Computed values

The etch step (*O)SiF3 + H2O(g) → *OH + SiF3(OH)(g) (H2O breaking the last Si-O back bond) on hydroxylated α-cristobalite SiO2(101) (4.9 OH/nm², single silanols) (computational cell spanning 1.63 nm² in the surface plane) was studied in RPBE//r²SCAN+rVV10 (remark: r2SCAN+rVV10 missed its lab check on barriers), where its reaction barrier measured from the adsorbed initial state equals 1.45 eV, its E(TS) − E(separated reactants) equals 1.31 eV and its Ea,rev (from adsorbed products) equals 1.48 eV. The reaction Ru(tmm)(CO)3 → Ru(tmm)(CO)2* + CO* (Ru(tmm)(CO)3 = tricarbonyl(trimethylenemethane)ruthenium) on bare TiN(100) surface (cell footprint 1.16 nm²) was studied in r²SCAN+rVV10 (remark: this method missed its lab check on barriers), where its energy barrier with respect to the adsorbed state equals 0.76 eV and its apparent barrier (transition state vs. separated reactants) equals -0.77 eV. Within r²SCAN+rVV10, the reaction CCTBA → CO* + C11H10Co2O5* (dissociative adsorption) on bare α-Al2O3(0001) (1.37 nm² cell) (remark: this method missed its lab check on barriers; a lower path may exist; a more strongly bound state lies off this path) is found to have an activation energy with respect to the adsorbed reactant of 1.79 eV and an effective energy barrier (largest climb from any state to any later state on the path) of 1.79 eV. Within optB88-vdW//r²SCAN+rVV10, the reaction Mo(PhEt)2 → Mo(PhEt)* + PhEt* (Mo(PhEt)2 = bis(ethylbenzene)molybdenum) on bare Pt(111) (1.07 nm² cell) (remark: r2SCAN+rVV10 missed its lab check on barriers; crowded by its periodic images; from a constrained structure, not a true saddle; its electronic state is in doubt; the adsorbed molecule has a nearly broken bond) is found to have an energy barrier with respect to the adsorbed state of 0.28 eV. Within HSE06-D3(BJ)//r²SCAN+rVV10, the reaction N-SiH2Cl* + NH3 → N-SiH2(NH2)* + HCl (co-reactant's ligand exchange; following N-H* + SiH2Cl2 → N-SiH2Cl* + HCl; the grafted Si is bonded to one NH of the surface) on β-Si3N4(0001) with 6.0 surface NH2 and 6.0 surface NH species per square nanometre (cell cross-section 1.50 nm² parallel to the surface) (remark: r2SCAN+rVV10 missed its lab check on barriers) is found to have an activation energy with respect to the adsorbed reactant of 0.51 eV, an apparent activation energy (TS relative to the separated reactants) of 0.20 eV, an Ea,rev (from an intermediate) of 0.30 eV and an energetic span δE, max(Ej − Ei) with state j after state i, desorption included of 0.95 eV. Within RPBE//r²SCAN+rVV10, the reaction C6H13S* → C6H12 + SH* at a full inhibitor layer of hexanethiol (bound by HexSH → C6H13S* + ½ H2; 6.1 per nm²) on clean W(110) (cell footprint 1.48 nm²) (remark: r2SCAN+rVV10 missed its lab check on layers' densities and losses; the reference surface relaxed to a lower form; the saddle may be that of another motion) is found to have an activation energy (E_act) of 1.95 eV. Within r²SCAN+rVV10, the ligand transfer F* + Si(CH3)4 → CH3* + SiF(CH3)3, which hands CH3 to a top Hf atom (originally bonded to 5 F and 1 O) on amorphous HfO2 surface with an F coverage of 6.7 nm⁻² (simulation cell with a 1.19 nm² cross-section parallel to the surface) (remark: this method missed its lab check on barriers; one patch of a glass that a learned potential made; the surface is metastable, as it has a lower form) is found to have a reaction barrier with respect to the adsorbed reactant of 1.95 eV, an energy of the transition state relative to the isolated reactants of 1.28 eV, a reverse activation barrier relative to the adsorbed products of 1.07 eV and a highest overall barrier between any state and a later state, with the desorption step counted of 1.95 eV. Within RPBE//r²SCAN+rVV10, the reaction SiHCl3(g) + H* → SiHCl2* + HCl(g) (exchange with a surface group; the two bonds swap partners) at a surface Ge atom on H-terminated Ge(110) (cell cross-section 1.36 nm² parallel to the surface) (remark: not checked against measurements) is found to have an activation energy with respect to the adsorbed reactant of 2.48 eV, an apparent activation energy (TS relative to the separated reactants) of 2.63 eV, an Ea,rev (from adsorbed products) of 1.68 eV and an energetic span δE, max(Ej − Ei) with state j after state i, desorption included of 2.63 eV. The reaction CH3(g) + H* → CH4(g) (abstraction by a radical) at a surface Si atom on H-terminated Si(110) (calculated in a cell of 1.25 square nanometers) was studied in HSE06-D3(BJ)//r²SCAN+rVV10 with a ωB97M-V cluster correction (remark: r2SCAN+rVV10 missed its lab check on barriers), where its ΔE‡ relative to the adsorbed reactants equals 0.17 eV, its ΔE‡ relative to separated reactants equals 0.05 eV, its activation barrier for the reverse reaction, starting from the adsorbed products equals 1.39 eV and its overall barrier height including desorption, max(Ej − Ei) over all states i and later states j equals 0.17 eV. Within r²SCAN+rVV10, the reaction Hf(OtBu)4 → Hf(OtBu)3* + OtBu* (Hf(OtBu)4 = tetrakis(tert-butoxo)hafnium) on OH-terminated amorphous Ta2O5 (4.7 OH nm⁻²) (cell footprint 1.27 nm²) (remark: this method missed its lab check on barriers; crowded by its periodic images; one patch of a glass that a learned potential made; the slab has a lower form) is found to have an energy barrier with respect to the adsorbed state of 0.66 eV and an apparent barrier (transition state vs. separated reactants) of -1.76 eV. The reaction Si-N + NH3 → Si-NH2 + H-N of one molecule with one Si-N bond in silicon-rich amorphous SiN:H network in which H makes up 13% of the atoms (Si52N56H16 cell) (at the bond site of the lowest-energy saddle point identified) was studied in PBE0-D3(BJ) on r²SCAN+rVV10 geometries (remark: barely checked against measurements; the glass is a bond-switching model; probably about 0.2 eV too low, to judge by coupled cluster on molecules), where its transition-state energy above the molecule's lowest state beside the bond equals 0.94 eV. Within ωB97M-V//r²SCAN+rVV10 with a CCSD(T) cluster correction, the reaction H2(g) + Cl* → H* + HCl(g) (exchange with a surface group; the two bonds swap partners) at a surface Si atom at a step's edge on 4H-SiC(000-1) with bilayer-height steps and H termination away from the reaction site (adjacent Si-H group, surface supercell of 2.62 nm²) (remark: not checked against measurements) is found to have an activation energy with respect to the adsorbed reactant of 2.84 eV, an apparent activation energy (TS relative to the separated reactants) of 2.79 eV and an Ea,rev (from adsorbed products) of 2.05 eV.